β-Si3N4, +2.25% biaxial strain in the (0001) plane by GFN1-xTB (tight binding) => hole effective mass m_h* harmonically averaged over directions 1.854 m₀, strain energy E_s 14.30 meV atom⁻¹, mean in-plane stress σ_∥ (positive = tensile) 8.780 GPa
IrTaO4 (space group P21/c) by GGA-PBE (remark: doubtful: the gap is so narrow that the bands may be inverted) => hole effective mass m_h* harmonically averaged over directions 1.125 m₀
ordered Ge1.5Si1.5N4 (space group R3) by GGA-PBE (remark: doubtful) => hole effective mass m_h* harmonically averaged over directions 1.545 m₀
zircon-type HfSiO4 by GGA-PBE => hole effective mass m_h* harmonically averaged over directions 2.376 m₀
Ti2HfBa3O9 (space group Pmm2), +0.8% biaxial strain in the (001) plane by GGA-PBE (remark: doubtful) => hole effective mass m_h* harmonically averaged over directions 1.319 m₀
matlockite-type BaFI (space group P4/nmm) by LDA (remark: doubtful) => hole effective mass m_h* harmonically averaged over directions 0.811 m₀
SnPSe3 (space group P21/c), -2% uniaxial strain along [100] by GGA-PBE => hole effective mass m_h* harmonically averaged over directions 0.835 m₀, strain energy E_s 1.397 meV atom⁻¹, σ (uniaxial, tension positive) -0.793 GPa
AlLaSc2O6 (space group R3), at 6 GPa by LDA => hole effective mass m_h* harmonically averaged over directions 1.881 m₀
AlBi2ScO6 (space group R3), +3% biaxial strain in the (0001) plane, other dimensions held by GGA-PBEsol (remark: doubtful) => hole effective mass m_h* harmonically averaged over directions 3.391 m₀
CdSSe4 (space group Pmn21) by MS2 => hole effective mass m_h* harmonically averaged over directions 0.711 m₀
defect chalcopyrite CdGa2Te4 (space group I-4), -2% biaxial strain in the (100) plane by PW91 => hole effective mass m_h* harmonically averaged over directions 0.195 m₀
1T-SnS2, +1.6% biaxial strain in the (0001) plane by PBEsol+D3 => hole effective mass m_h* harmonically averaged over directions 0.394 m₀, strain energy E_s 4.982 meV atom⁻¹, mean in-plane stress σ_∥ (positive = tensile) 2.283 GPa
polar orthorhombic ZrO2, +2% biaxial strain in the (100) plane by LDA => hole effective mass m_h* harmonically averaged over directions 1.808 m₀
PbAu2S3 (space group Cc), +1% uniaxial strain along [010], other dimensions held by PBE+D3 => hole effective mass m_h* harmonically averaged over directions 0.376 m₀
MoW3S7Te, 2D sheet by revTPSS (remark: doubtful) => hole effective mass m_h* harmonically averaged over directions 2.853 m₀
ordered Ga0.75Al0.25N (space group R-3m), +0.75% biaxial strain in the (0001) plane by rVV10 (remark: doubtful) => hole effective mass m_h* harmonically averaged over directions 0.731 m₀
ordered Cd0.5Zn0.5S (space group P3m1), +1% biaxial strain in the (0001) plane by mBJ => hole effective mass m_h* harmonically averaged over directions 0.739 m₀
ScInAl4N6 (space group Cm), +1.5% biaxial strain in the (001) plane by GGA-PBE (remark: doubtful) => hole effective mass m_h* harmonically averaged over directions 1.078 m₀
theta-Al2O3, -2% biaxial strain in the (001) plane by PBE+D3 => hole effective mass m_h* harmonically averaged over directions 3.913 m₀
InAlN2 (space group Pmn21), -3% biaxial strain in the (001) plane by PBE+D3(BJ) => hole effective mass m_h* harmonically averaged over directions 0.443 m₀
ZnGa2S4 (space group I-4), on the lattice of ZnGa2Se4 by LDA (remark: doubtful) => hole effective mass m_h* harmonically averaged over directions 0.495 m₀
SnZrBa2O6 (space group P4/mmm), -0.5% biaxial strain in the (001) plane by rSCAN => hole effective mass m_h* harmonically averaged over directions 1.287 m₀
ZrTiO4 (space group I-4m2) by r²SCAN+rVV10 => hole effective mass m_h* harmonically averaged over directions 2.668 m₀
AlGaYN3 (space group P3m1), on the lattice of InGaAlN3 by r²SCAN => hole effective mass m_h* harmonically averaged over directions 0.965 m₀